First-principles data

trigonal B3 In1 Sc1 Zr1 (space group #164)
functional: r2SCAN
atomic volume: 13.4 Å^3/atom

cubic gallium antimonide
functional: HSE06
formation energy from the elements: -0.25 eV per atom
lab value: formation enthalpy -0.217 eV/atom (298 K)

orthorhombic O5 Tl2 Zr1 (space group #62)
functional: r2SCAN
net spin moment: 0.00 μB/atom

MgZn2Be3Te6 (space group I-42d)
functional: r²SCAN+rVV10
net spin moment: 0.00 μB/atom

monoclinic Ba1 N6 Zr4 (space group #10)
functional: r2SCAN
shear modulus μ: 74 GPa
elastic modulus (E): 189 GPa

monoclinic Be2 O12 Si5 (space group #5)
functional: r2SCAN
shear modulus μ: 56 GPa
elastic modulus (E): 130 GPa

orthorhombic Ag1 Ge1 In1 S4 (space group #33)
functional: r2SCAN
incompressibility: 36 GPa

hexagonal B1 N3 Zn3 (space group #176), (10-11) surface
functional: r2SCAN
specific surface energy: 1.16 J/m²

orthorhombic O7 Sb2 Ta1 Y1 (space group #20)
functional: r2SCAN
net spin moment: 0.00 μB/atom

trigonal Ir2 Ni9 Zn1 (space group #164)
functional: r2SCAN
shear modulus μ: 101 GPa
elastic modulus (E): 262 GPa

monoclinic Cr1 Na1 O4 Ti1 (space group #14)
functional: r2SCAN
net spin moment: 0.00 μB/atom

hexagonal Hf1 Sc1 (space group #187), (10-11) surface
functional: r2SCAN
specific surface energy: 1.62 J/m²

trigonal Bi2 I12 Mg1 Na1 Y1 (space group #149)
functional: r2SCAN
incompressibility: 8 GPa

rhombohedral Cs1 S2 Tb1 (space group #166), (10-14) surface
functional: r²SCAN+rVV10
remark: 4f levels left out
ionization potential: 4.52 eV

orthorhombic ZrO<sub>2</sub> (zirconia) (space group #61), face: (4 1 1)
functional: r2SCAN
average surface energy γ<sub>avg</sub> of the Wulff particle: 1.30 J/m²
flatness of the equilibrium crystal shape: 1
elongation of the Wulff shape: 1.02
sphericity of the equilibrium crystal shape: 0.92
E<sub>form</sub> (5 nm NP): -3.611 eV per atom
lab value: ZrO2 (monoclinic, P21/c): mean surface energy 3.4 J/m² (surface enthalpy, anhydrous surface, averaged over facets, calorimetry on nanoparticles)

tetragonal Ba3 Cr3 O20 Rb2 Re2 (space group #82)
functional: r2SCAN
formation energy from the elements: -2.32 eV per atom

Ru3Ga (space group C2)
functional: r2SCAN
incompressibility: 265 GPa

orthorhombic Hg5 Os3 Re2 Ti6 (space group #47)
functional: r²SCAN+rVV10
formation energy from the elements: -0.42 eV per atom

Bi12SiO20 (space group I23)
functional: HSE06
calculated band gap E<sub>g</sub>: 3.61 eV
lab value: band gap 3.4 eV (80 K, photocurrent excitation)

monoclinic Hf1 K2 Te3 (space group #12)
functional: r²SCAN+rVV10
shear modulus μ: 18 GPa
elastic modulus (E): 44 GPa

rhombohedral KVF<sub>6</sub> (potassium hexafluorovanadate(V)) (space group #166)
functional: r2SCAN
shear modulus μ: 11 GPa
elastic modulus (E): 28 GPa

tetragonal O1 S2 Se1 Si2 (space group #118)
functional: r2SCAN
net spin moment: 0.00 μB/atom

InSb3Se6 (space group P21/m)
functional: r²SCAN+rVV10
mass density: 5.75 g/cc
energy relative to the most stable decomposition products: 12 meV per atom
cohesive energy per atom: 3.10 eV per atom

orthorhombic Ga1 La4 N5 (space group #36)
functional: r²SCAN+rVV10
incompressibility: 97 GPa